r2SCAN meta-GGA gives AgCu$_{8}$ (C2/m) a minimum distance from Ag to any other atom of 2.620 Å.

r2SCAN meta-GGA predicts that YAgAl (C2/m) has a minimum distance from Ag to any other atom of 2.621 Å.

r2SCAN meta-GGA predicts that Ag$_{4}$SeF$_{2}$ (P2/m) has a minimum distance from Ag to any other atom of 2.319 Å.